Calculated properties

* Y2AuZn5 (P21/m), neutral Y-on-Au antisite, 32-atom cell, from the pure elements: r²SCAN formation energy 2.84 eV
* Sc6In2N (Fm-3m), neutral In interstitial, 36-atom cell, from the pure elements: GGA-PBEsol formation energy 3.14 eV